First-principles data

m-hafnium dioxide, F–N complex (F_i–N_O) by HSE (remark: N_O–F_i(+2) can rearrange into a lower defect; the host may rearrange around N_O–F_i(+2); N_O–F_i can rearrange into a lower defect) → net spin moment (charge +2) 0 μB